Simulation summary

- (V_N + H) near the interface of polar-oriented GaN with overlying Si3N4, GaN(000-1)/a-Si3N4, N face, interface 2, distance 1.4 Å into a-Si3N4: r2SCAN (remark: one site in one model; one charge is only metastable; the passivant doesn't stay bonded at the defect; its depth differs with its charge; the same calculation in HSE06 missed its lab check) thermodynamic charge-state transition energy (+2/+1) from the valence band top of GaN 3.60 eV
- an O vacancy with 2 N in place of 2 O beside it near the interface of SiO2 on the polar faces of GaN, 0.7 Å into the amorphous SiO2 from interface 1, the Ga face, (0001), of GaN against SiO2: HSE06 (remark: one site in one model; involves a charge at which two N have bonded as N2 or its anion; includes a wider rearrangement of the stack; its depth differs with its charge; this method missed its lab check) thermodynamic charge-state transition energy (+4/+3) from the valence band top of GaN 0.23 eV
- interstitial O near the HfO2/GaN(0001) interface, 4.4 Angstrom into the amorphous HfO2 layer from interface 2, the N-face (000-1) GaN/HfO2 interface, 0 state bonded to 3 Hf + 1 O, -2 state bonded to 4 Hf: HISS (remark: one site in one model; includes a wider rearrangement of the stack; not converged with the cell's size; the same calculation in HSE06 missed its lab check) thermodynamic charge-state transition energy (0/-2) from the valence band top of GaN 1.26 eV
- Ga vacancy with added 2 H near the interface of pseudomorphic Al0.25Ga0.75N on GaN(0001), 4.2 Å into the Al0.25Ga0.75N from interface 1, the Ga face, (0001), of GaN against Al0.25Ga0.75N: TASK (remark: one site in one model; a broken-symmetry spin state; the same calculation in HSE06 missed its lab check) thermodynamic charge-state transition energy (+1/0) from the valence band top of GaN 0.06 eV